First-principles data

ordered Y<sub>2</sub>HfAs<sub>1.5</sub>P<sub>1.5</sub> (Cm) by r²SCAN -> heat of formation -1.7 eV/atom
ordered Ga<sub>0.375</sub>Al<sub>0.625</sub>P<sub>0.625</sub>As<sub>0.375</sub> (Cm) by PBEsol -> heat of formation -0.5 eV/atom
Pb3ZnSTe3 (Amm2) by PBEsol -> heat of formation -0.3 eV/atom
ordered Cs<sub>0.5</sub>K<sub>0.5</sub>CdP (P-3m1) by PBEsol -> heat of formation -0.3 eV/atom